germanium vacancy close to the Ge(001)/SiO2 interface, 3.4 Å into the Ge from interface 1, at a site bonded to 4 Ge
functional: HSE06
remark: one site in one model
net spin polarization N↑ − N↓ in charge state -4: 0.00 μB
d_min(Ge–Ge) across the vacancy, q = -4: 3.12 Å

interstitial O near the Si(111)/SiO2 interface, Δz = 0.6 Å into Si from interface 1, 2 Si bonded in the 0 state, 2 Si in the -2 state
functional: HSE06
remark: one site in one model; its rebonding leaves an atom further out short of a bond
net spin polarization N↑ − N↓ in charge state -1: 1 μB
shortest interatomic distance from the O atom to a bonded neighbour, Si, charge state -1: 1.666 Å
IAO charge on the oxygen atom (q = -1): -0.93 e
maximum on-site spin moment from Hirshfeld partitioning, on Si, charge state -1: 0.29 μB

Ga-site vacancy close to the interface of Si3N4 on the polar Al0.25Ga0.75N faces, depth 3.9 Å in Al0.25Ga0.75N, interface 2 = N-polar (000-1) Al0.25Ga0.75N meeting Si3N4, 4 N nearest neighbours
functional: HSE06
remark: one site in one model
net spin polarization N↑ − N↓ in charge state 0: 3 μB
d_min(N–N) across the vacancy, q = 0: 3.39 Å
maximum on-site spin moment from Hirshfeld partitioning, on N, charge state 0: 0.74 μB

vacancy on the C sublattice near the nitrided SiO2/4H-SiC interface on the polar faces, 3.8 Å into the 4H-SiC from interface 1, the Si face, (0001), of 4H-SiC against nitrided SiO2, at a site bonded to 4 Si
functional: HSE06
remark: one site in one model
net spin polarization N↑ − N↓ in charge state -2: 0.00 μB
d_min(Si–Si) across the vacancy, q = -2: 2.40 Å